Calculated properties

Crystal & Space group & System & Method & Remark & Result \\
\hline
PhSH adsorbed on amorphous HfO2 with 6.7 OH per nm² & - & coverage 0.84 per nm², intact & r2SCAN+rVV10 & one small patch, and a learned potential made the glass & shortest bond from adsorbate S to surface Hf 3.03 Å \\
iridium & Fm$\bar{3}$m & (7 $\bar{1}$ 1) surface plane, non-reconstructed, misoriented from the (100) plane & PBEsol & not checked against measurements & work function 5.52 eV \\
dissociation of adsorbed SiN into adsorbed N and Si on Al/Co-terminated CoAl(110) & - & - & optB88-vdW//rev-vdW-DF2 & the same calculation in rev-vdW-DF2 missed its lab check & activation barrier from the adsorbed reactant 0.75 eV \\
reactant complex of the gas-phase reaction MoO2Br2 + Si(NH2)4 → MoO2(NHSi(NH2)3)Br + HBr & - & singlet; second reactant: a molecular model of an amino group; surface modeled: silicon nitride & ωB97X-D3(BJ) & - & Mo-Br distance (bond that the reaction breaks) 2.52 Å; Mo-Br Mayer bond order (bond that the reaction breaks) 0.87; H-N distance (bond that the reaction breaks) 1.01 Å; H-N Mayer bond order (bond that the reaction breaks) 0.92; Mo-N distance (bond that the reaction forms) 2.39 Å; Mo-N Mayer bond order (bond that the reaction forms) 0.34 \\
Si–N bond scission in Si(OH)$_3$-NHBH$_2$, a molecular model of SiBN, via acidic hydrolysis with H$_3$O⁺ in water & - & 3 additional explicit water molecules, 1 M etchant, associative mechanism & B3LYP-D4/C-PCM & this method missed its lab check; probably too high, as the hydronium must stay beside the bond; ωB97M-V's Si-N barriers are far below those from measured etch rates & Gibbs energy rise at 25 °C (between the two points that set ωB97M-V's barrier) 92.1 kJ/mol \\
N segregated to the coincidence interface between Ru(0001) and TiN(001) & - & 1 solute per 1.01 nm², 16:11 surface unit cell match, twist angle 4.3°, TiN strain 3.1% and -0.2% & RPBE & the same calculation in r2SCAN missed its lab check; an idealized interface, with no sites tried inside the TiN & Rice-Wang change in the work of separation per solute atom (negative if embrittling) (solute on the TiN fracture surface) 0.17 eV \\
second transition state in the aqueous cleavage of the Si-O bond of Si(OH)3-OH by water (helped by H3PO4) & - & 3 further explicit waters, etchant at 1 mol/L, associative path; at this point: H transfer & B3LYP-D4/C-PCM & - & Si-O distance (bond to the leaving group) 1.911 Å; magnitude of the imaginary frequency 526 cm-1 \\
CsCl-type PdSc & - & crystal structure from r2SCAN & r2SCAN+SOC + Boltzmann transport with a constant mean free path & not checked against measurements & transverse orbital magnetoresistance Δρ/ρ (averaged over three axes, with field times mean free path at 100 T nm) 0.36 %; transverse orbital magnetoresistance Δρ/ρ (averaged over three axes, with field times mean free path at 1000 T nm) 14 %; longitudinal orbital magnetoresistance Δρ/ρ (averaged over three axes, with field times mean free path at 100 T nm) 0.22 %; longitudinal orbital magnetoresistance Δρ/ρ (averaged over three axes, with field times mean free path at 1000 T nm) 8.2 % \\
Bi(HO$_2$)$_2$(H$_2$O)$_4$⁺ (aq) & - & roughly octahedral, singlet, ligand bound by 2 O, protonated at O ×2; ligand, in any protonation state: peroxide & ωB97M-V/SMD//B3LYP-D4 with no outer waters & - & HOMO energy -9.701 eV; LUMO energy (may be a diffuse state) 0.492 eV; continuum solvation energy -393.7 kJ/mol; dipole moment (about the center of mass) 12.13 D \\
reaction Hdmap* → dmap* + H* on Ni-terminated δ-Ni2Si(100) (axes b < a < c) & - & Hdmap: 1-dimethylamino-2-propanol, dmap: 1-dimethylamino-2-propoxide & RPBE//rev-vdW-DF2 & - & activation barrier from the adsorbed reactant 0.91 eV; energy of the transition state relative to the gas-phase reactant 0.50 eV \\
reaction Ti(N(CH3)2)2(Cp)* → Ti(N(CH3)2)2* + (Cp)* on Si-terminated C54-TiSi2(111) & - & - & harmonic transition-state theory on r2SCAN+rVV10//rev-vdW-DF2 & the same calculation in rev-vdW-DF2 missed its lab check on barriers; the barrier may be too low, as DFT didn't follow the whole path; DFT didn't follow the whole path & log10 of the forward rate constant in s⁻¹ (200 °C) -0.3; log10 of the forward rate constant in s⁻¹ (300 °C) 2.2; log10 of the forward rate constant in s⁻¹ (400 °C) 4.0 \\
5-layer stack of GaSe in AbbA BccB CaaC AbbA BccB stacking & - & stacking written from the bottom layer up, anion sites capitalized & rev-vdW-DF2 & not checked against measurements & lattice constant (fixed at the lone layer's) 3.783 Å; interlayer binding energy (per interface) 15.66 meV/Å²; electrostatic potential step (vacuum above minus below) -93.8 mV; out-of-plane 2D polarization (positive upward) -0.831 pC/m \\